Calculated properties

At the rev-vdW-DF2 level, the band of the scissor of CH2 bonded to C and Zn (one mode per cell) at the reacting site after the step ZnEt2 → ZnEt* + Et* on clean Ru(0001) (1.0 nm² surface cell) (remark: not checked against measurements; the product may have lower forms) shows an infrared intensity (per cell, field normal to the surface) of 0.2 km/mol.
At the DFT-PBEsol level, the band of the C-C stretch of CH bonded to two C and Ru (the lower in wavenumber of 2 such; one mode per cell) at the reacting site after the step N-H* + RuCp2 → N-Ru(C5H5)* + CpH on β-Si3N4(0001) with 6.0 NH2/nm² and 6.0 NH/nm² (1.5 nm² surface cell) (remark: not checked against measurements; the product may have lower forms) shows an infrared intensity (per cell, field normal to the surface) of 8.8 km/mol.
According to r2SCAN+rVV10, the band of the antisymmetric C-H stretch of CH3 bonded to O (4 modes per cell) at the reacting site after the step Si-H* + SiPh(OMe)3 → Si-SiPh(OMe)2* + MeOH on H-terminated Si(100)-(2×1) (one H per dimer atom) (1.2 nm² surface cell) (remark: not checked against measurements; the product may have lower forms) has an infrared intensity (per cell, field normal to the surface) of 8.8 km/mol.
According to DFT-PBEsol, the band of the rock of CH3 bonded to Hf (the lower in wavenumber of 2 such; one mode per cell) at the reacting site after the step O-H* + HfCp2Me2 → O-Hf(C5H5)2Me* + CH4 on hydroxylated (101) face of α-cristobalite SiO2 with 4.9 OH nm⁻² present as single silanols (1.6 nm² surface cell) (remark: not checked against measurements; the product may have lower forms; less sure, as it couples to atoms that were held) has an infrared intensity (per cell, field normal to the surface) of 6.1 km/mol.